- gas-phase ion-pair formation e⁻ + ZrCpF3 → ZrCpF2⁺ + F⁻ + e⁻: ωB97M-V//ωB97X-D3(BJ) (remark: not checked against measurements) thermodynamic threshold energy at 0 K 9.87 eV
- loss of F⁻ from TaF₂ on gas-phase electron attachment to leave neutral TaF: CCSD(T)//ωB97X-D3(BJ) (remark: not checked against measurements; a ground state's spin is unsure; spin-contaminated) thermodynamic threshold energy at 0 K 3.11 eV